Calculated properties

A neutral Ge-on-Si antisite (next to 3 Ge and 1 Si) in Ge7Si3C4 (Cm) (42-atom cell, from the pure elements) was studied in HSE06 (remark: doubtful: it includes the strain energy of another functional's geometry), where its formation enthalpy equals 0.25 eV.

Within PET-OMAD-S (machine-learned potential), VRh8 (I4/mmm) is found to have an atomic volume of 13.3 A^3/atom.

Within mBEEF, Hf2ScNb5C8 (Cmmm, orthorhombic) (far configuration) is found to have a DOS near EF (about ±0.4 eV) of 0.283 states/eV per atom.

Within LDA, Sn on the Mg site (Sn_Mg) (site 2 of 3) in Mg7In (P-6m2, hexagonal) (dopant: Sn, 1.59%) is found to have a DOS near EF (about ±0.4 eV) of 0.423 states/eV per atom.

Within r2SCAN, a neutral H vacancy (V_H) (site 3 of 3) in BaH4O3 (Pmc2_1, orthorhombic) (supercell size: 32 atoms) (remark: doubtful) is found to have a calculated max. energy gap near EF of 3.277 eV.

Neutral Li at an interstitial site (Li_i) in NbWV2S8 (P3m1, trigonal) (36-atom simulation cell, with respect to the elemental phases) was studied in rVV10, where its formation enthalpy equals -2.23 eV.

Within optB88-vdW, a sheet of vanadium diselenide (VSe2) (P-6m2, hexagonal) (4-layer-thick film) is found to have a calculated band-gap energy of 0.00 eV.

Within HSE06, AgHg2InS4(010) surface (Cm, monoclinic) (6.2-Å-thick slab) is found to have a calculated band-gap energy of 2.27 eV.